DFT results

| formula | case | theory | remark | result |
|---|---|---|---|---|
| dissociative electron attachment to gas-phase TeF$_2$ yielding F⁻ and TeF | - | B2GP-PLYP-D3(BJ)//ωB97X-D3(BJ) | not checked against measurements | thermochemical threshold energy at 0 K 0.23 eV |
| (111) slab in vacuum with 8 cation layers cut from bulk rhombohedral HfO$_2$ (space group R3) | indexing cell: 5.1 × 5.1 × 5.1 Å, surfaces: bare, face naming: by as-cut polarization | r2SCAN+rVV10 | not checked against measurements; the film left that phase as it relaxed, and what it became depends on the search | excess energy per surface area (mean of both faces, relative to the crystal) 1.102 J/m²; energy relative to the bulk monoclinic (P21/c) phase 378.6 meV per cation; vacuum level at the polarization's positive face minus that at its negative face -3.69 eV |